4H-SiC, substitutional K on the Si site (K(Si)), 4H polytype, quasi-cubic (k) Si site, charge +1, 2 unpaired electrons, no free-carrier scattering, 1e20 defects/cm³ by PBEsol (partly with r2SCAN force constants) + T-matrix and Boltzmann transport (remark: the same calculation in r2SCAN missed its lab check on dopants that give free carriers; the defect's scattering is probably a little low; leaves out scattering by the defect's spin or reorientation; from a small supercell, whose images affect the defect strongly) -> average rate of phonon scattering by defects at 2 THz 4.0 ns⁻¹, average rate of phonon scattering by defects at 3 THz 200 ns⁻¹, average rate of phonon scattering by defects at 4 THz 200 ns⁻¹, average rate of phonon scattering by defects at 6 THz 96 ns⁻¹, average rate of phonon scattering by defects at 8 THz 150 ns⁻¹, average rate of phonon scattering by defects at 12 THz 120 ns⁻¹
wurtzite AlN (P6_3mc), substitutional W on the Al site (W(Al)), charge +2, 1 unpaired electron, no free-carrier scattering, 1e20 defects/cm³ by r2SCAN + T-matrix and Boltzmann transport (remark: this method missed its lab check on dopants that give free carriers; the defect's scattering is probably a little low; leaves out scattering by the defect's spin or reorientation; the force constants are rough) -> average rate of phonon scattering by defects at 2 THz 27 ns⁻¹, average rate of phonon scattering by defects at 3 THz 320 ns⁻¹, average rate of phonon scattering by defects at 4 THz 250 ns⁻¹, average rate of phonon scattering by defects at 6 THz 120 ns⁻¹, average rate of phonon scattering by defects at 8 THz 110 ns⁻¹, average rate of phonon scattering by defects at 12 THz 150 ns⁻¹
m-HfO2, substitutional As on the Hf site (As(Hf)), charge +1, no free-carrier scattering, 1e20 defects/cm³ by HSE06 (partly with r2SCAN force constants) + T-matrix and Boltzmann transport (remark: the same calculation in r2SCAN missed its lab check on dopants that give free carriers; the defect's scattering is probably a little low; the host's anharmonic force constants fit less well than usual) -> average rate of phonon scattering by defects at 1.5 THz 2.3 ns⁻¹, average rate of phonon scattering by defects at 2 THz 9.2 ns⁻¹, average rate of phonon scattering by defects at 3 THz 63 ns⁻¹, average rate of phonon scattering by defects at 4 THz 73 ns⁻¹, average rate of phonon scattering by defects at 6 THz 87 ns⁻¹, average rate of phonon scattering by defects at 8 THz 150 ns⁻¹
diamond-cubic Ge (Fd-3m), substitutional Te dopant (Te(Ge)), neutral, 1e20 defects/cm³ by PBEsol (partly with r2SCAN force constants) + T-matrix and Boltzmann transport (remark: the same calculation in r2SCAN missed its lab check; from a small supercell, whose images affect the defect strongly; the host's gap nearly or wholly closes in this functional; the force constants are rough) -> average rate of phonon scattering by defects at 0.5 THz 0.075 ns⁻¹, average rate of phonon scattering by defects at 1 THz 1.3 ns⁻¹, average rate of phonon scattering by defects at 1.5 THz 18 ns⁻¹, average rate of phonon scattering by defects at 2 THz 53 ns⁻¹, average rate of phonon scattering by defects at 3 THz 36 ns⁻¹, average rate of phonon scattering by defects at 4 THz 36 ns⁻¹